* Co on the W site at the (112)[1-10] symmetric tilt grain boundary in C11b WSi2, one solute atom per 0.82 nm²: r2SCAN (remark: not checked against measurements) E_seg at the most stable segregation site, relative to a substitutional site in bulk WSi2 (negative if bound) -0.52 eV